DFT results

Formula; Symmetry; Method; Mean distance from the Br site to its first shell of neighbours [Å]
C7H4Br2O; P21; HSE06+D3; 1.877
C18H10Br2O2S2; P21/c; r2SCAN+D3(BJ); 1.887
C6Br4S4; P21/c; r2SCAN+D3(BJ); 1.864